Computed values

## Cu₂SiSr (R-3m), (10-11)-oriented surface, a half layer of Sr termination above Cu
DFT (r2SCAN) results
isotropic surface stress f (tensile positive): 0.0 N/m

## CuEuIn₄ (Cmcm), (010)-oriented surface, a half layer of In termination above In
DFT (r2SCAN) results
E_vac − EF: 4.12 eV